TaCaBaN3 [#15]
functional: r²SCAN
G-modulus: 51 GPa
Young's modulus E: 134 GPa

OsScGe [#189]
functional: r²SCAN
G-modulus: 100 GPa
Young's modulus E: 253 GPa

AlCuAgBaSe4 [#82]
functional: r2SCAN+rVV10
G-modulus: 20 GPa
Young's modulus E: 53 GPa

Zr7Ca2O16 [#2]
functional: r²SCAN
G-modulus: 72 GPa
Young's modulus E: 187 GPa